{"compound": "low-cristobalite SiO2(101) (single-silanol coverage: 4.9 nm⁻²)", "system": "band of the Si-O stretch of OH bonded to Si (the lower in wavenumber of 2 such; 2 modes per cell) at the reacting site after the step O-Ru(C5H5)(CO)2* + H2O → O-Ru(OH)(CO)2* + CpH (earlier: RuCpEt(CO)2 binds at O-H and loses Et as C2H6), 1.6 nm² cell", "method": "PBEsol", "remark": "not checked against measurements; the product may have lower forms", "surface-normal component of the infrared intensity per cell [km/mol]": 85}
{"compound": "the reaction Ni(CH2CHCH2)(Cp)* → Ni(CH2CHCH)(Cp)* + H* on Si-terminated NiSi2(111) precovered with 2.6 N(CH3)2 per nm²", "system": "1.15 nm² cell", "method": "optB88-vdW//rev-vdW-DF2", "remark": "the same calculation in rev-vdW-DF2 missed its lab check on clean surfaces' barriers", "intrinsic activation energy of the surface step, from the adsorbed reactant [eV]": 1.48, "transition-state level on the energy profile, with the gas-phase reactant as zero [eV]": 0.00}